{"formula": "tetragonal Ca2 Cd3 Ga4 Ni1", "sg": "P-4m2", "case": "using the Ca2NiAu3Ga4 cell parameters", "xc": "PBEsol", "remark": "doubtful", "N(E) within ~0.2 eV of E_F [states/eV per atom]": 0.493}
{"formula": "cubic Li2 Si1 Zn1", "sg": "F-43m", "xc": "vdW-DF-cx", "longitudinal sound speed in the polycrystalline material [km s⁻¹]": 5.929, "transverse acoustic velocity v_T in polycrystalline form [km s⁻¹]": 3.776, "Debye temperature from elastic wave velocities [K]": 515.3}
{"formula": "In3AlN2Sb2", "sg": "Cm", "xc": "PET-MAD-S 1.6 (machine-learned potential)", "frequency of the lowest Γ-point optical mode (negative values denote imaginary frequencies) [cm^-1]": 26.54}
{"formula": "monoclinic Ga2 In3 N5", "sg": "C2/m", "xc": "PET-OMAD-S (machine-learned potential)", "E_f [eV atom⁻¹]": 0.1}
{"formula": "tetragonal Cu2 O4 Y1", "sg": "I41/a", "case": "under biaxial strain of +3% in the (001) plane", "xc": "r2SCAN", "N(E) within ~0.4 eV of E_F [states/eV per atom]": 0.229, "spin polarisation of the electronic states near the Fermi level [%]": 86.61, "maximum spin magnetic moment on a single atom [μ_B]": 0.329, "strain energy [meV atom⁻¹]": 15.88, "half-trace of the in-plane stress tensor (compression negative) [GPa]": 7.775}
{"formula": "orthorhombic Mg1 Mn3 Se1 Te3", "sg": "Amm2", "xc": "MACE-MPA-0 (machine-learned potential)", "remark": "not the ground state", "volume [Å3/atom]": 32}
{"formula": "tetragonal Ba1 Ca1 O6 Ti1 Zr1", "sg": "P4mm", "xc": "SevenNet-0 (machine-learned potential)", "E_f [eV atom⁻¹]": -3.2}
{"formula": "rhombohedral Al1 Ca1 Cu2", "sg": "R-3m", "case": "using the BaCu2Al cell parameters", "xc": "optB88-vdW+U+SOC", "N(E) within ~0.2 eV of E_F [states/eV per atom]": 0.491}
{"formula": "In2HgTe2", "sg": "P21/m", "xc": "r2SCAN", "remark": "doubtful: this method may have relaxed the cell to another structure than the given one", "N(E) within ~0.2 eV of E_F [states/eV per atom]": 0.353}
{"formula": "orthorhombic Al2 Ru3 Si1", "sg": "Cmmm", "case": "+4.5% biaxial strain in (100), no Poisson relaxation", "xc": "MACE-MPA-0 (machine-learned potential)", "strain energy [meV atom⁻¹]": 74.98, "half-trace of the in-plane stress tensor (compression negative) [GPa]": 17.82}
{"formula": "Cs3KO8", "sg": "C2", "xc": "PBEsol", "remark": "without LO-TO splitting", "ω_max(Γ) [cm^-1]": 1188}
{"formula": "Pd5Al", "sg": "P4/mmm", "xc": "HSE06", "N(E) within ~0.2 eV of E_F [states/eV per atom]": 0.687}
{"formula": "tetragonal Co2 Mn1 Ni1", "sg": "P4/mmm", "xc": "PET-OMat-S (machine-learned potential)", "remark": "without LO-TO splitting", "ω_max(Γ) [cm^-1]": 280}
{"formula": "trigonal Bi2 Li2 Th1", "sg": "P-3m1", "xc": "HSE06", "volume [Å3/atom]": 28}
{"formula": "monoclinic C2 Lu2 N4 O1", "sg": "C2/c", "xc": "r2SCAN0", "theoretical minimum direct band gap [eV]": 6.136}
{"formula": "rhombohedral Al5 Ga1 In1 P7", "sg": "R3m", "case": "under biaxial strain of +2% in the (0001) plane", "xc": "HSE06", "theoretical minimum direct band gap [eV]": 2.149, "hole conductivity effective mass (directional harmonic mean) [mₑ]": 0.402, "strain energy [meV atom⁻¹]": 9.769, "half-trace of the in-plane stress tensor (compression negative) [GPa]": 3.591}
{"formula": "rhombohedral Au4 W1", "sg": "R-3m", "xc": "OFR2", "volume [Å3/atom]": 17}
{"formula": "TiCoCuZn", "sg": "F-43m", "xc": "PET-OMat-S (machine-learned potential)", "E_f [eV atom⁻¹]": -0.2}
{"formula": "hexagonal Co6 Pt1 Rh1", "sg": "P-6m2", "xc": "PBEsol", "magnetic moment [Bohr magnetons per atom]": 1.4}
{"formula": "orthorhombic Hf2 Ta3 W3", "sg": "Immm", "xc": "HISS", "N(E) within ~0.2 eV of E_F [states/eV per atom]": 0.608}
{"formula": "rhombohedral Ge1 In1 Sb1", "sg": "R3m", "xc": "PBEsol", "volume [Å3/atom]": 26}
{"formula": "tetragonal La1 Mn1 N1 Si1", "sg": "P4/nmm", "case": "spins antiparallel between neighbouring (001) planes", "xc": "r2SCAN", "magnetic moment [Bohr magnetons per atom]": 0.0}
{"formula": "Ta3Mo2CN4", "sg": "P3m1", "xc": "BEEF-vdW", "volume [Å3/atom]": 11}
{"formula": "C6H12N2PdS4", "sg": "P-1", "xc": "LDA", "theoretical band gap E_g [eV]": 2.1}